DFT results

According to r2SCAN meta-GGA, NiSi [#62] (MnP-type phase, cell edges b < a < c, uniaxial strain ⊥ (010), laterally clamped) (remark: past the first instability in r2SCAN) has an in-plane normal stress σ_[100] at σ_max (+ for tension) of 22.5 GPa, an in-plane normal stress σ ⊥ [100] at σ_max (+ for tension) of 12.8 GPa, a min. Si-Si distance at max. stress (neighbors defined at zero strain) of 3.44 angstrom, a longest Si–Si bond length at peak stress (bonds as defined in the unstrained crystal) of 3.44 angstrom, a min. Ni-Ni distance at max. stress (neighbors defined at zero strain) of 2.56 angstrom and a longest Ni–Ni bond length at peak stress (bonds as defined in the unstrained crystal) of 3.47 angstrom.

According to r2SCAN meta-GGA, CdTe [#216] (isotropic in-plane tensile strain, (111) orientation, out-of-plane lattice spacing optimized) (remark: past the first instability in r2SCAN) has an in-plane normal stress σ_[1-10] at σ_max (+ for tension) of 6.71 GPa, an in-plane normal stress σ ⊥ [1-10] at σ_max (+ for tension) of 6.71 GPa, a minimum Cd–Te distance at maximum stress among atoms that are neighbors in the unstrained crystal of 2.78 angstrom and a d_max(Cd–Te) at peak stress over pairs that are neighbors at zero strain of 3.26 angstrom.